Calculated properties

wurtzite GaN in P63mc, K on Ga's site, charge -1, spin 1/2, about Cs symmetry, nucleus: Ga with 4 N at 1.93 to 1.95 Å, 4.59 Å from the atom with the most spin, mean of 2 alike; HSE06 (remark: rough, as it's sensitive to the k-mesh; the isotropic part lacks core polarization); isotropic ⁶⁹Ga hyperfine coupling a 3.84 MHz; axial ⁶⁹Ga hyperfine coupling b (A∥ = a + 2b) 2.77 MHz
gaseous AuCl(PMe3), name: chloro(trimethylphosphine)gold; G0W0@ωB97X-D3(BJ)//ωB97X-D3(BJ) (remark: not checked against measurements); binding energy of occupied level 7 (counted from the highest, with levels of like energy grouped) 13.6 eV; binding energy of occupied level 8 (counted from the highest, with levels of like energy grouped) 14.7 eV; binding energy of occupied level 9 (counted from the highest, with levels of like energy grouped) 15.2 eV; binding energy of occupied level 10 (counted from the highest, with levels of like energy grouped) 15.9 eV; binding energy of occupied level 11 (counted from the highest, with levels of like energy grouped) 16.4 eV; binding energy of occupied level 12 (counted from the highest, with levels of like energy grouped) 19.1 eV